{"compound": "rubidium calcium fluoride (RbCaF3)", "space_group": "Pm-3m, No. 221", "system": "V_Rb× center, pure-element reservoirs, 40-atom supercell", "method": "r²SCAN", "remark": "doubtful: the cell's symmetry or starting geometry may have kept it from a lower structure", "E_f [eV]": 6.95}
{"compound": "Mo4Ta", "space_group": "R-3m, No. 166", "method": "SCAN", "theoretical energy band gap [eV]": 0.00}
{"compound": "trivanadium tetrasulfide (V3S4)", "space_group": "P63/m, No. 176", "system": "Vac_S× center (6-fold site), calculated in a cell of 28 atoms", "method": "PW91", "average DOS within approximately ±0.4 eV of the Fermi level [states/eV per atom]": 0.612}
{"compound": "BiGeSbTe4", "space_group": "P21/m, No. 11", "method": "LDA", "remark": "doubtful: it includes the strain energy of another functional's geometry", "formation enthalpy [eV/atom]": -0.14}